Computed values

LAK on r²SCAN geometries run on amorphous InGaZnO4 of low density (5.53 g/cm³), Ga atom (bonded to 4 O; 3.52 Å from the defect) at an O vacancy (charge 0; the missing O was bonded to 1 In and 2 Ga; nearest metals Ga at 1.6 Å, In at 1.7 Å, Ga at 2.5 Å, Zn at 3.0 Å and Ga at 3.5 Å) (remark: such values missed their lab check; a learned potential made the glass) finished: ⁷¹Ga quadrupolar coupling constant C_Q = 11.7 MHz
r²SCAN+rVV10 run on clean (001) facet of m-HfO2, etch step CH3Cl(g) → CH3 (on 1 O) + Cl (on 2 Hf) (CH3Cl breaking its C-Cl bond), 1.06 nm² surface cell (remark: not checked against measurements; the surface is metastable, as it has a lower form) finished: adsorption energy before reaction (negative if bound) = -0.93 eV, energy of the product relative to the separated reactants = -2.10 eV
r²SCAN+rVV10//rev-vdW-DF2 run on the reaction RuO3(OH)* → RuO3* + OH* on Ru/Si-terminated CsCl-type RuSi(110) (remark: the same calculation in rev-vdW-DF2 missed its lab check; the surface itself rearranges; only an estimate, as no saddle converged; a reactant or product has no intact minimum) finished: activation energy from the adsorbed reactant = 0.33 eV
RPBE ΔSCF on r²SCAN+rVV10 geometries run on bare Mo(110) slab, N atom (bonded to 2 C and Zr, and to Mo of the surface; one of 3 alike) of intact adsorbed Zr(NMe2)4, at a coverage of 0.89/nm² (remark: its lab check passed, but had no case like this) finished: N 1s core-electron binding energy (CEBE) from E_F on a scale anchored to one measured line = 398.65 eV
r2SCAN run on R3m-phase InGaZnO4 doped on the In site at Ti/(Ti + In) = 11.1 at.% (1.4×10²¹ Ti atoms/cm³), Ga/Zn layer-ordered crystal, periodic neutral dopants, pristine r2SCAN cell, no SOC (remark: not checked against measurements; its carriers are neither clearly free nor bound) finished: mean energy of the lowest majority-spin Ti d level in the conduction band (above the valence band edge) = 2.61 eV, bottom of the lowest majority-spin Ti d level in the conduction band (above the valence band edge) = 2.46 eV, top of the lowest majority-spin Ti d level in the conduction band (above the valence band edge) = 2.74 eV, occupancy of the lowest majority-spin Ti d level in the conduction band = 68 %, share on Ti of the lowest majority-spin Ti d level in the conduction band = 76 %
ωB97M-V/SMD//B3LYP-D4 run on aqueous Si-N scission of Si(NHSiH3)3-NH2 (SiN cluster model) by 2 HF, 3 additional explicit water molecules, 1 M preassociated etchant, associative pathway (remark: this method missed its lab check; the change with temperature is unreliable; ωB97M-V's Si-N barriers are far below those from measured etch rates) finished: maximum Gibbs energy rise from the reactants or any minimum to a later transition state at 80 °C = 27.5 kJ/mol, base-10 logarithm of the per-bond Eyring rate in s⁻¹ at 80 °C and a pre-associated etchant concentration of 1 mol L⁻¹ = 8.8
r2SCAN run on amorphous In-Ga-Zn oxide (In:Ga:Zn = 5:1:3), O atom (bonded to 2 In, 1 Ga and 1 Zn; 3.07 Å from the defect) at an O vacancy (charge 0; the missing O was bonded to 1 Ga and 2 Zn; nearest metals Ga at 1.6 Å, Zn at 1.7 Å, Zn at 1.7 Å, Zn at 3.0 Å and Zn at 3.2 Å) (remark: not checked against measurements; a learned potential made the glass; with the core hole its sign may differ) finished: O 1s binding energy shift in the initial-state approximation, relative to the O mean in the pristine film = 0.02 eV, initial-state O 1s core-level binding energy shift relative to the same atom in the defect-free structure = 0.06 eV
r²SCAN+rVV10 run on polar orthorhombic (Pca21) HfO2 with La on 3.12% of the cation sites, Sc on 3.12% of the cation sites and compensating vacancies on 1.56% of the O sites, stress-free, one quasi-random Hf30LaScO63 cell finished: average effective coordination number of La = 6.3, mean La bond length = 2.394 angstrom, average effective coordination number of Hf = 6.7, mean Hf bond length = 2.128 angstrom, average effective coordination number of Sc = 6.7, mean Sc bond length = 2.166 angstrom
PBEsol + Boltzmann transport with a constant relaxation time run on CaIn (I4/mmm), r2SCAN structure (remark: the same calculation in r2SCAN missed its lab check on Hall coefficients for a constant mean free path; a component's sign depends on the scattering that is assumed; so anisotropic that a polycrystal's value can lie far from the mean) finished: low-field ordinary Hall constant at 295 K for a field applied along the a direction (positive if hole-like) = 1.10 ×10⁻¹⁰ m³/C, normal Hall coefficient at 295 K in a weak magnetic field parallel to c (negative for n-type conduction) = -0.268 ×10⁻¹⁰ m³/C, orientationally averaged weak-field ordinary Hall coefficient at 295 K = 0.641 ×10⁻¹⁰ m³/C
DLPNO-CCSD(T)/CBS//B3LYP-D4 plus ωB97M-V/SMD solvation run on Si–Si bond cleavage in the silicon cluster model Si(SiH3)F2-SiH3 by aqueous HO2⁻ with the O–O bond left intact, 3 additional explicit water molecules, 1 M etchant, associative mechanism (remark: this method missed its lab check; no saddle was found, so a constrained structure stands in for it) finished: activation free energy from the separated reactants to the first transition state (Si–O bond formation) at 25 °C = 21.9 kJ/mol
HSE06-D3//r²SCAN+rVV10 run on SiMe3(OH) adsorbed on Si(111), with one H on each top Si atom, 0.87 intact molecules per nm² (remark: not checked against measurements) finished: ΔE_ads (negative means binding) = -0.37 eV
r²SCAN + T-matrix and Boltzmann transport run on 3C-SiC, Hf_C center, charge state +2, off-site Hf (interstitial–vacancy-like), free-carrier scattering neglected, defect concentration 1×10²⁰ cm⁻³ (remark: this method missed its lab check on dopants that give free carriers; the defect's scattering is probably a little low) finished: average inverse phonon lifetime due to defects at 2 THz = 4.7 ns⁻¹, average inverse phonon lifetime due to defects at 3 THz = 71 ns⁻¹, average inverse phonon lifetime due to defects at 4 THz = 810 ns⁻¹, average inverse phonon lifetime due to defects at 6 THz = 340 ns⁻¹, average inverse phonon lifetime due to defects at 8 THz = 230 ns⁻¹, average inverse phonon lifetime due to defects at 12 THz = 210 ns⁻¹
B2GP-PLYP-D3(BJ)//ωB97X-D3(BJ) run on NbI4⁻ + I dissociation channel of electron attachment to an isolated NbI5 molecule (remark: not checked against measurements) finished: 0 K thermochemical threshold energy = -0.98 eV
rev-vdW-DF2 run on coherent epitaxial Mo layer on a one-monolayer-thick WS2 sheet (remark: the same calculation in r2SCAN+rVV10 missed its lab check on wetting) finished: incremental formation energy per atom of layer 1 vs. unstrained bulk metal (negative values indicate wetting) = 2.76 eV, per-atom energy of added monolayer 2 with the unstrained bulk metal as zero = -0.27 eV, per-atom energy of added monolayer 3 with the unstrained bulk metal as zero = 0.77 eV, surface energy change Δγ at 1 ML, with the film metal referenced to its bulk = 5.07 J/m2, first-layer binding energy per atom with respect to isolated gas-phase atoms (positive if bound) = 4.00 eV
r²SCAN+rVV10 run on SnS2 bilayer with antiparallel layers shifting laterally from AbC AcB to AbC BaC stacking order, strain: +4% biaxial, stacking order: bottom → top, anions: uppercase (remark: not checked against measurements) finished: strained lattice constant a (fixed at the isolated layer's value at this strain) = 3.801 angstrom, change in the potential step ΔV = V(vacuum above) − V(vacuum below) = -34.3 mV, switchable 2D sheet polarization (half the size of the change in dipole per area normal to the plane) = 0.152 pC/m, binding energy between the layers = 15.19 meV Å⁻², sliding energy barrier = 21.65 meV per unit cell, lateral sliding barrier divided by the in-plane cell area = 1.730 meV Å⁻²
HSE06 run on interface-adjacent O vacancy in the SiO2/4H-SiC(1-100) heterostructure, a-SiO2 side, 0.3 Å from interface 2, site with 2 Si nearest neighbors (remark: one site in one model; this method missed its lab check) finished: effective U for charge state +1 = -0.21 eV
HSE06 + Boltzmann transport with a constant mean free path run on Sr2GeN2 (Cmce), r2SCAN structure, axes a < b < c (remark: the same calculation in r2SCAN missed its lab check; its Fermi surface is small, so slight doping could change this greatly; this method found a gap on its coarse mesh, which may be false; the mean Hall coefficient's sign depends on the scattering that is assumed; so anisotropic that a polycrystal's value can lie far from the mean) finished: low-field ordinary Hall constant at 295 K for a field applied along the a direction (positive if hole-like) = 511 ×10⁻¹⁰ m³/C, low-field ordinary Hall constant at 295 K for a field applied along the b direction (positive if hole-like) = -189 ×10⁻¹⁰ m³/C, normal Hall coefficient at 295 K in a weak magnetic field parallel to c (negative for n-type conduction) = -31.6 ×10⁻¹⁰ m³/C, orientationally averaged weak-field ordinary Hall coefficient at 295 K = 96.8 ×10⁻¹⁰ m³/C
HSE06 ΔSCF on r²SCAN geometries run on ordered Hf0.5Zr0.5O2 (Pc, #7), (F_O + Si_Hf) complex, polar orthorhombic phase, Hf and Zr in alternate (001) planes, charge -1, on the O site with 2 Hf at 2.13 to 2.25 Å and 2 Zr at 2.13 to 2.26 Å, atom: Hf with 6 O at 2.06 to 2.20 Å and 1 F at 2.10 Å, 2.1 Å from the defect (remark: such values missed their lab check, which had only other elements; the frozen core may make Hf's shifts 10 to 20% too large) finished: Hf 4f BE shift vs. pristine crystal = -0.30 eV
HSE06 ΔSCF on r²SCAN+rVV10 geometries run on OH-terminated α-cristobalite SiO2(101) bearing 4.9 single Si–OH groups per square nanometer, O atom (in C2H8NOSi; bonded to H and Si; accepting an H bond from O, donating an H bond to O) of the adsorbed product of the step O-SiH(NMe2)2* + H2O → O-SiH(NMe2)(OH)* + HNMe2 (earlier: SiH(NMe2)3 binds at O-H and loses NMe2 as HNMe2), at a coverage of 0.61/nm² (remark: its lab check passed, but had no case like this; the product may have lower forms) finished: BE(O 1s) relative to E_vac of the surface prior to adsorption (single-line experimental calibration) = 538.34 eV, ΔBE(O 1s) vs. the substrate peak = 0.39 eV
PBEsol run on perovskite-type SrTiO3 in which barium replaces 4 of the strontium atoms in 8 formula units, one quasi-random cell, (001) film clamped to the lattice of SrMoO3, space group Cc (remark: not checked against measurements; for one orientation of the dopants) finished: lowest zone-center optical phonon frequency of the 40-atom cell without LO-TO splitting = 86 cm^-1, maximum optical phonon frequency at Γ (40-atom cell, LO–TO splitting neglected) = 797 cm^-1
PBE0-D3(BJ) on r²SCAN+rVV10 geometries run on hydrogenated amorphous silicon carbonitride (a-SiCN:H, 21 at.% H, Si46N32C26H28 cell), one He atom, at the limiting constriction of one cell, ringed by 6 Si, 4 C and 2 N atoms, centre 1.35 Å from the nearest atom of the unperturbed matrix, nearest contact He–H at 1.80 Å (remark: not checked against measurements; the glass is a bond-switching model) finished: permeation energy barrier ΔE_perm (top of the easiest pathway through the glass, with the free gas as zero) = 1.20 eV, diffusion activation energy E_D (maximum along the most favourable pathway through the glass, measured from the most stable site) = 1.25 eV
BEEF-vdW on rev-vdW-DF2 geometries run on adsorbate-free Ru(0001) surface, ordered monolayer of the phosphonic acid C4H11O3P (R-PO(OH)2 → RPO3H* + ½ H2, R = butyl), 2-molecule cell, 4.54 molecules/nm² (remark: this kind of calculation missed its lab check; such changes were mostly too negative) finished: work function change upon coating = -2.51 eV
r²SCAN ΔSCF on r²SCAN+rVV10 geometries run on GaN (10-10) face with all top gallium sites singly occupied by NH2 and all top nitrogen sites singly occupied by hydrogen, Cl atom (in Cl3Hf; bonded to Hf; accepting an H bond from N; one of 3 alike) of the adsorbed product of the step N-H* + HfCl4 → N-HfCl3* + HCl, at a coverage of 1.01/nm² (remark: its lab check passed, but had no case like this; the product may have lower forms) finished: BE(Cl 2p3/2) relative to E_vac of the surface prior to adsorption (single-line experimental calibration) = 202.74 eV
r²SCAN+rVV10 run on SiMe4 adsorbed on β-Si3N4(0001) with 6.0 F and 6.0 NH per nm², 0.67 intact molecules per nm² finished: deformation energy of the substrate = 0.01 eV, adsorbate deformation energy = 0.01 eV, interaction energy of adsorbate and substrate frozen in their adsorbed geometries = -0.39 eV, ΔE_c,nl on adsorption (nonlocal dispersion term) = -0.28 eV